At the HSE level, CaTiO5P [C2/c] shows a largest sphere-integrated Ti moment magnitude of 0.67 Bohr magnetons. According to r²SCAN, Mn4CoIrSi2 [P-4m2] has a real permittivity ε′ at 633 nm of 10 and an imaginary permittivity ε″ at 633 nm of 20. At the r2SCAN+U level, Cs3Na2PuCl9 [P-3m1] shows a Cs 5p orbital occupancy per atom of 6.0, a mean energy of the filled cesium 5p states measured from the valence band edge of -6.60 eV, a Pu 6d orbital occupancy per atom of 2.3, a Pu 5f orbital occupancy per atom of 4.8, a mean energy of the filled plutonium 5f states measured from the valence band edge of -2.55 eV and a Cl 3p orbital occupancy per atom of 5.6. According to r2SCAN+rVV10, Ba2Te3O8 [C2/c] has a calculated lowest direct bandgap including spin-orbit interaction of 3.98 eV. According to HSE, La4N2S3 [C2/c] has a calculated direct gap E_g^dir of 2.66 eV and a calculated E_g^SOC of 2.58 eV. At the r²SCAN level, Ag6Se2ClF [R3] shows a conduction-band density-of-states effective mass of 0.40 mₑ, an effective density of states in the conduction band at 300 K of 6.2e+18 per cm³, an energy difference between the first and second conduction bands of 2.46 eV, a m_h* of 2.1 mₑ, a density of states effective mass of holes of 7.9 mₑ and an effective density of states at the valence band edge at 300 K of 5.6e+20 per cm³. At the r2SCAN+rVV10 level, Ag6Br5F [P3m1] shows a nearest-neighbour bond length d(Ag–F) of 2.30 Å and a nearest-neighbour bond length d(Ag–Br) of 2.65 Å. According to r2SCAN+rVV10 shifted to the HSE06 gap, Na3P3O9·6H2O [P-1] has a n (λ = 589 nm, E at 16° to c) of 1.47, an index of refraction at 50° to the b-axis for a wavelength of 589 nm of 1.47 and an index of refraction at 43° to the b-axis for a wavelength of 589 nm of 1.48. According to r²SCAN, Ru5Nb2Si [Pbam] has a L* of 80, an a* of -1, a CIE b* of -4 and a CIELAB chroma C* of 4. At the r2SCAN+U+rVV10 level, VNiCsBr6 [C2] shows a local magnetic moment on Ni of 1.63 Bohr magnetons and a local magnetic moment on V of -1.85 Bohr magnetons. According to r²SCAN, Au3CuPd8 [P1] has an average Bader volume of Pd of 15.1 Å3, an average Bader volume of Cu of 11.4 Å3 and an average Bader volume of Au of 17.1 Å3. At the r²SCAN level, Pd2YGe [Pnma] shows a formation enthalpy of -0.94 eV atom⁻¹.